| formula | space group | system | method | bulk elastic modulus [GPa] |
|---|---|---|---|---|
| ErPd2Si | Pnma | - | PBE | 131 |
| ReCrLa2N6 | Fm-3m | non-spin-polarized | r2SCAN | 249 |